With DD-RSH-CAM, we obtain for Pt on Sb's site in stibnite Sb2S3 [Pnma] (on the 4c site with 5 S neighbours at a mean 2.70 Å) (remark: this charge state isn't settled) a nearest-neighbour distance d_NN of Pt (neighbour: S), charge +2 of 2.34 Å, an off-center displacement of Pt (charge state +2) of 0.42 Å, a nearest-neighbour distance d_NN of Pt (neighbour: S), charge +1 of 2.32 Å, an off-center displacement of Pt (charge state +1) of 0.40 Å, a nearest-neighbour distance d_NN of Pt (neighbour: S), charge 0 of 2.37 Å and an off-center displacement of Pt (charge state 0) of 0.36 Å.

With r²SCAN+rVV10, we obtain for the band of the Mo-F stretch of F bonded to Mo and W (4 modes per cell) at the reacting site after the step WF6 → WF5* + F* on Mo(110) (clean) (lateral cell size 1.1 nm²) (remark: such values missed their lab check in r2SCAN+rVV10; the product may have lower forms) a minimum harmonic wavenumber among the band's modes of 302 cm⁻¹ and an upper end of the band's harmonic frequency range of 361 cm⁻¹.

Calculations on an F atom (in F4S; bonded to S, and to La of the surface; F-S 1.85 Å, F-surface La 2.73 Å) of reacted SF6 (split into F4S (on La) and 2 × F (on La)) on clean hexagonal La2O3(0001) (adsorbed at a surface density of 0.83 × 10¹⁴ per cm²) with PBEsol ΔSCF on r²SCAN+rVV10 geometries (remark: not checked against measurements; other products may be lower; a little less sure, as it converged slowly) yield a F 1s core-level shift (CLS) from the line of F bound to S in gas-phase SF6 of -5.04 eV.

With PBEsol ΔSCF on r²SCAN geometries, we obtain for a Hf atom (bonded to 5 O at 2.08 to 2.18 Å and 1 W at 3.15 Å; 4.3 Å from the defect's centre; 3.0 Å into the monoclinic HfO2(010) from the electrode's outer plane) at N on O's site (1.5 Å outside the electrode's outer plane) in a stack of monoclinic HfO2(010) with tungsten(110) top and bottom electrodes (remark: atoms' shifts narrowly missed their lab check; one small model of the interface; atoms move off their sites; without the defect, a final state screened by an electron from the metal, up to 1 eV under the poorly screened one; a final state screened by an electron from the metal, up to 1 eV under the poorly screened one; the frozen core made Hf's shifts 21% too large in test molecules) a Hf 4f core-level shift relative to the same atom in the defect-free structure of -0.05 eV, a Hf 4f binding-energy shift excluding final-state screening, vs. the same atom with no defect of 0.33 eV and a contribution of final-state screening to the hafnium 4f XPS shift compared with the same atom without the defect of -0.38 eV.

Calculations on Au on Si's site in zinc-blende SiGe [F-43m] (an ordered alloy, charge +1, spin 1, about C1 symmetry, nucleus: Au with 4 Ge at 2.49 to 2.53 Å, part of the defect and with the most spin) with hybrid DFT (HSE06) (remark: the ground state is unsure) yield a spin density integrated over the atom's Voronoi cell of 0.325 electrons, a site-projected net spin of s character (PAW sphere) of -0.006 electrons, a p-orbital spin population in the atom's PAW sphere of 0.141 electrons and a d-orbital spin population in the atom's PAW sphere of 0.070 electrons.

With ωB97M-V/SMD//B3LYP-D4 with no outer waters, we obtain for [GeOF(OH)]2- (solvent: water) (S = 0 state in trigonal-pyramidal geometry) an E(HOMO) of -7.300 eV, an ε_LUMO (orbital may be diffuse) of 1.570 eV, a ΔE_solv (continuum model) of -991.0 kJ/mol and a dipole moment (origin at the center of mass) of 7.88 D.

With a mean-field microkinetic model on RPBE//rev-vdW-DF2 (worse than guessing on published processes), we obtain for thermal ALD of CoAl on Al/Co-terminated CoAl(110) using CoCl2 and then Al(C2H5)3 (doses: 10 Pa for 2 s then 100 Pa for 10 s, with 5 s purges) (remark: this model missed its lab check; growth may be false or begin too cold, as the functionals may put it too far downhill; growth from the precursor alone may be false; self-limited growth, off the film's composition, with solid C favoured) a net areal density of Co atoms added per cycle at 200 °C of 2.4 atoms/nm², a net areal density of Al atoms added per cycle at 300 °C of 0.022 atoms/nm², a net areal density of Co atoms added per cycle at 300 °C of 1.6 atoms/nm², a net areal density of Al atoms added per cycle at 400 °C of 0.57 atoms/nm² and a net areal density of Co atoms added per cycle at 400 °C of 3.3 atoms/nm².

Calculations on Mg on Si's site next to interstitial O in 4H-SiC [P63mc] (4H polytype, charge -1, spin 1/2, on the quasi-cubic site of Si, about Cs symmetry, nucleus: Si with 4 C at 1.81 to 1.88 Å, 1.81 Å from the atom with the most spin, mean of 2 alike) with PBEsol on HSE06 geometries (remark: the isotropic part lacks core polarization) yield a ²⁹Si a_iso of 23.0 MHz and an anisotropic ²⁹Si hyperfine constant b (A∥ = a + 2b) of 0.53 MHz.

Calculations on the nitrogen–tantalum complex (NO–TaZr) in baddeleyite (ZrO2) (charge +1, spin 1/2, on the O site with 3 Zr at a mean 2.09 Å, about C1 symmetry, nucleus: N with 1 Ta at 2.03 Å and 2 Zr at 2.18 to 2.25 Å, part of the defect and with the most spin) with DD-PBE0 on HSE06 geometries (remark: this charge is never the stable one) yield an isotropic ¹⁴N hfcc of 17.5 MHz, a dipolar hyperfine coupling T of ¹⁴N (A∥ = A_iso + 2T) of 36.0 MHz, a ¹⁴N quadrupole coupling constant e²qQ/h of 6.14 MHz and a spin density integrated over the atom's Voronoi cell of 0.830 electrons.

Calculations on the band of the Hf-N stretch of NH2 bonded to Hf (mixed with the motion of the slab's own bonds; the higher in wavenumber of 2 such; one mode per cell) at the reacting site before the step N-HfCl(NH2)2* + NH3 → N-Hf(NH2)3* + HCl (earlier: HfCl4 binds at N-H and loses Cl as HCl, then NH3 replaces the grafted group's Cl with NH2, releasing HCl (twice)) on β-Si3N4(0001) covered with NH2 (6.0 nm⁻²) and NH (6.0 nm⁻²) (lateral cell size 1.5 nm²) with DFT-PBEsol (remark: such values missed their lab check in r2SCAN+rVV10; less sure, as it couples to atoms that were held) yield a band position (harmonic approximation) of 534 cm⁻¹.

With r²SCAN ΔSCF on r²SCAN+rVV10 geometries, we obtain for a surface Co atom (bonded to 9 Co, and to N of the adsorbate; 0.2 Å above the adsorbate-free surface's top heavy atom; one of 2 alike) beside intact adsorbed N2O on bare Co(0001) (coverage 1.19 per nm²) (remark: at best metastable, as a reacted form is lower; about the mean of a spin-split line) a cobalt 2p3/2 core-electron binding energy shift (ΔCEBE) from the same level in the substrate of -0.06 eV, an initial-state Co 2p3/2 chemical shift referenced to the substrate signal of -0.02 eV and a core-hole screening contribution to the Co 2p3/2 BE shift relative to the substrate signal of -0.04 eV.

With DFT (r2SCAN), we obtain for a Si•(O₂Si) dangling bond near the Si(110)/SiO2 boundary (1.4 Å into the amorphous SiO2 from interface 1, total charge 0, reaction: among the atoms of Si• + H2S, a step that breaks S-H and forms Si-H) (remark: one path at one site in one model; a more direct path may be much lower; the products have a lower arrangement; not checked against measurements) a reverse barrier of 0.36 eV.